DFT results

With r2SCAN, we obtain for GaN covered by a-Y<sub>0.7</sub>Ti<sub>0.3</sub>O<sub>1.41</sub>N<sub>0.16</sub> (remark: a learned potential made the glass) an insulator mass density ρ of 4.615 g/cc and an insulator ε<sub>∞</sub> of 4.257.

With r2SCAN, we obtain for GaN covered by a-Hf<sub>0.5</sub>Zr<sub>0.5</sub>O<sub>1.22</sub>N<sub>0.52</sub> (remark: a learned potential made the glass) an insulator mass density ρ of 7.466 g/cc and an insulator ε<sub>∞</sub> of 5.390.

Calculations on 4H-SiC covered by a-Zr<sub>0.6</sub>Y<sub>0.4</sub>O<sub>1.8</sub> with r2SCAN (remark: a learned potential made the glass) yield an insulator mass density ρ of 5.144 g/cc and an insulator ε<sub>∞</sub> of 4.191.

With r2SCAN, we obtain for AlGaAs<sub>2</sub> covered by a-Al<sub>0.7</sub>Ti<sub>0.3</sub>O<sub>1.65</sub> (remark: a learned potential made the glass; this method failed its lab check) an insulator mass density ρ of 3.057 g/cc and an insulator ε<sub>∞</sub> of 3.242.

Calculations on single-layer WSe<sub>2</sub> covered by a-Ho<sub>2</sub>O<sub>3</sub> with r2SCAN (remark: a learned potential made the glass; this method failed its lab check) yield an insulator mass density ρ of 8.359 g/cc and an insulator ε<sub>∞</sub> of 3.783.

With r2SCAN, we obtain for GaN covered by a-Si<sub>0.7</sub>Mg<sub>0.3</sub>O<sub>1.7</sub> (remark: a learned potential made the glass) an insulator mass density ρ of 2.365 g/cc and an insulator ε<sub>∞</sub> of 2.247.

Calculations on amorphous La0.6Ba0.4O1.3 on Ge with r2SCAN (remark: a learned potential made the glass; this method failed its lab check) yield an insulator mass density ρ of 5.443 g/cc and an insulator ε<sub>∞</sub> of 3.773.

Calculations on GaN covered by a-Lu<sub>2</sub>Zr<sub>2</sub>O<sub>7</sub> with r2SCAN (remark: a learned potential made the glass) yield an insulator mass density ρ of 7.230 g/cc and an insulator ε<sub>∞</sub> of 4.061.

With r2SCAN, we obtain for GaN covered by a-Zr<sub>0.7</sub>Mg<sub>0.3</sub>O<sub>1.7</sub> (remark: a learned potential made the glass) an insulator mass density ρ of 4.769 g/cc and an insulator ε<sub>∞</sub> of 4.091.

With r2SCAN, we obtain for single-layer MoS<sub>2</sub> covered by a-B<sub>0.6</sub>Ga<sub>0.4</sub>O<sub>1.5</sub> (remark: a learned potential made the glass; this method failed its lab check) an insulator mass density ρ of 2.919 g/cc and an insulator ε<sub>∞</sub> of 2.429.

With r2SCAN, we obtain for Ge covered by a-SiO<sub>2</sub> (remark: a learned potential made the glass; this method failed its lab check) an insulator mass density ρ of 2.308 g/cc and an insulator ε<sub>∞</sub> of 2.179.

Calculations on amorphous La0.8Sc0.2O1.5 on GaN with r2SCAN (remark: a learned potential made the glass) yield an insulator mass density ρ of 5.677 g/cc and an insulator ε<sub>∞</sub> of 4.173.

With r2SCAN, we obtain for GaN covered by a-Mg<sub>0.7</sub>Si<sub>0.3</sub>O<sub>1.3</sub> (remark: a learned potential made the glass) an insulator mass density ρ of 2.801 g/cc and an insulator ε<sub>∞</sub> of 2.596.